## K2NaNbSe4 (I-42m), (100) surface, 15.9 Å film
HISS results
remark: doubtful: the cells may differ in a second way, such as a distortion that only some of them made, so their differences needn't come from the stated change
electron affinity: 3.7 eV

## Cs2SeCl6 (Fm-3m), (110) surface, 14.5 Å film
HSE results
electron affinity: 3.6 eV

## trigonal Ga<sub>3</sub>BN<sub>2</sub>P<sub>2</sub> (11-20) surface (P3m1, No. 156), 8.3 Å thick
WC results
electron affinity: 4.3 eV

## rhombohedral RbCrSe<sub>2</sub> (11-20) surface (R3m, No. 160), 5.7 Å thick
SCAN+rVV10 results
remark: doubtful: the cell's symmetry or starting geometry may have kept it from a lower structure
electron affinity: 3.2 eV

## MgCN2 (P63/mmc), (11-20) surface, 4.9 Å film
HSEsol results
electron affinity: 1.8 eV

## orthorhombic Ca<sub>2</sub>CdSb<sub>2</sub> (100) surface (Cmc2<sub>1</sub>, No. 36), 9.2 Å thick
PBEsol+D3(BJ) results
electron affinity: 3.4 eV

## InGa4PSb4 (R3m), (11-20) surface, 6.4 Å film
GGA-PBEsol results
electron affinity: 4.7 eV

## monoclinic YInSe<sub>3</sub> (100) surface (P2<sub>1</sub>/m, No. 11), 13.9 Å thick
rSCAN results
electron affinity: 3.9 eV